First-principles data

| Formula | Symmetry | Case | Method | Remark | Result | experimental value |
|---|---|---|---|---|---|---|
| TiPtS3Se | Cm | neutral Ti-on-Pt antisite, 36-atom cell | HSE06+D3(BJ) | - | calculated largest Eg near the Fermi energy 1.084 eV; calculated energy of the lowest unoccupied state relative to the highest occupied state 1.084 eV | - |
| CsVSSe2 | P-1 | - | r²SCAN+rVV10 | - | net magnetization 0.20 μ_B/atom | - |
| paraelectric α-ZnK2Br4 | - | copper substitutional on zinc (Cu_Zn), Cu doping level: 12.5% | PBE0-1/3 | - | calculated energy of the lowest unoccupied state relative to the highest occupied state 3.651 eV; net spin magnetisation per cell 1 Bohr magnetons; largest on-site spin moment 0.690 Bohr magnetons | - |
| WMoS4 | Cmm2 | sheet, 3 layers | rVV10 | - | ionization potential 5.45 eV | - |
| Zn5S4Se | I-4 | - | SevenNet-0+D3(BJ) (machine-learned potential) | - | ΔEf -0.83 eV per atom | - |
| eulytine-type Bi4Ge3O12 | - | titanium substitutional on bismuth (Ti_Bi), site fraction 1/8 | OFR2 | doubtful: it includes the strain energy of another functional's geometry | ΔE_sub -2.77 eV | - |
| CuSrO4 | P-1 | - | r²SCANh | - | calculated Eg 2.01 eV | - |
| HgCdSeTe | P1 | chlorine substitutional on tellurium (Cl_Te) (site 2 of 3), site fraction 1/9 | r2SCAN | - | lattice constant a 4.533 Å; lattice parameter b 8.937 Å; lattice parameter c 10.08 Å; volume change per atom 0.329 % | - |
| PtMgBa2O6 | Fm-3m | tin substitutional on magnesium (Sn_Mg), site fraction 1/4 | r2SCAN | - | lattice constant a 8.110 Å; average distance from the dopant site to its 6 nearest neighbors 2.043 Å; volume change per atom 0.877 % | - |
| Sr2GeNAs | P2_1/m | (0 1 0) surface plane, 3.9 Å thick film | HSE06 | - | surface energy 0.43 J m-2 | - |
| Cu2HPS4 | P1 | - | PBEsol | - | calculated Eg 1.27 eV | - |
| Sn2NiRuTa2 | I-42d | (1 1 0) surface plane, 8.6 Å thick film | PBEsol | - | electron work function 4.47 eV | - |
| Al2CuPt2Ru | P-4m2 | neutral native copper interstitial (Cu_i), 24-atom supercell | HISS | - | electronic DOS in a window of about ±0.4 eV centered on the Fermi energy 0.340 states/eV per atom | - |
| Sn4Ge4SeSTe6 | P-1 | - | SevenNet-0 (machine-learned potential) | - | Debye temperature (elastic) 222.1 K | - |
| ZnCd2Se3 | P3m1 | silver substitutional on cadmium (Ag_Cd) (site 2 of 2), site fraction 1/8 | HSE06 | doubtful | net spin magnetisation per cell 0.000 Bohr magnetons; largest on-site spin moment 0.000 Bohr magnetons | - |
| Ni2SrSb2 | P4/nmm | - | PET-OMat-S (machine-learned potential) | - | polycrystalline shear modulus in the Voigt-Reuss-Hill approximation 11.84 GPa; polycrystalline Young's modulus (Hill) 33.77 GPa; C11 117.2 GPa; C12 44.97 GPa; C13 62.15 GPa; C33 113.5 GPa | - |
| Sn3CuAg11Sb | Pmm2 | neutral antimony-on-tin antisite defect (Sb_Sn) (next to 11 Ag and 1 Cu), 32 atoms per supercell, pure elements as reference | LDA | doubtful: it includes the strain energy of another functional's geometry | formation energy E_f 0.23 eV | - |
| Ba4PBiO | I4mm | selenium substitutional on bismuth (Se_Bi), site fraction 1/5 | AK13 | - | calculated largest Eg near the Fermi energy 1.791 eV; calculated energy of the lowest unoccupied state relative to the highest occupied state 0.000 eV | - |
| CuPdLaCa | F-43m | neutral copper-on-palladium antisite defect (Cu_Pd), 32 atoms per supercell, pure elements as reference | HSE06 | doubtful: it includes the strain energy of another functional's geometry | formation energy E_f 1.47 eV | - |
| LaTlI | P-3m1 | - | LDA | without LO-TO splitting | maximum zone-center phonon frequency (no LO-TO splitting) 143 cm-1 | - |
| D0c AlPt3 | - | palladium substitutional on aluminum (Pd_Al), Pd doping level: 25% | PBEsol+DMFT | - | largest long-lived d-shell local moment in the paramagnetic state 0.079 Bohr magnetons; largest instantaneous d-shell magnetic moment 0.818 Bohr magnetons | - |
| ScZnIn | P63mc | - | MACE-MPA-0 (machine-learned potential) | without LO-TO splitting | maximum zone-center phonon frequency (no LO-TO splitting) 197 cm-1 | - |
| beta-Ta2N | - | (11-20) surface plane, 10.5 Å thick film | r2SCAN | - | surface energy 3.42 J m-2 | - |
| Nb5B2As | Fmmm | neutral boron-on-arsenic antisite defect (B_As), 32-atom supercell | HSE12s | - | electronic DOS in a window of about ±0.4 eV centered on the Fermi energy 0.236 states/eV per atom | - |
| Ni5Ce2C3 | P4/mbm | silicon substitutional on carbon (Si_C) (7-fold site), site fraction 1/12 | PBEsol | - | electronic DOS in a window of about ±0.4 eV centered on the Fermi energy 2.001 states/eV per atom; spin polarization near the Fermi level 36.72 %; net spin magnetisation per cell 3.83 Bohr magnetons; largest on-site spin moment 0.427 Bohr magnetons | - |
| MoWV14 | Cmmm | neutral vanadium vacancy (Vac_V) (site 5 of 6), 32-atom supercell | optB88-vdW | - | electronic DOS in a window of about ±0.4 eV centered on the Fermi energy 1.454 states/eV per atom | - |
| PtZrHfSe6 | Cm | freestanding sheet, 2 layers thick | r²SCAN+rVV10 | - | energy of cleavage 0.34 J m-2 | - |
| VYO4 | C2/c | tungsten substitutional on yttrium (W_Y), site fraction 1/4 | HSE06 | doubtful | calculated largest Eg near the Fermi energy 0.828 eV | undoped VYO4 (I41/amd): band gap 3.8 eV |
| SnCuSb | F-43m | - | WC | - | calculated energy of the lowest unoccupied state relative to the highest occupied state 0.000 eV | - |
| Te2Se | P6_3mc | freestanding sheet, 1L nanosheet | TASK | - | hole effective mass (harmonic mean over directions) 0.632 m0 | - |
| AlGa3BAs5 | Imm2 | (1 0 0) surface plane, 7.7 Å thick film | MACE-MPA-0+D3(BJ) (machine-learned potential) | - | surface energy 0.76 J m-2 | - |
| Zn2ZrMg | Fm-3m | - | HSEsol | - | calculated Eg 0.00 eV | - |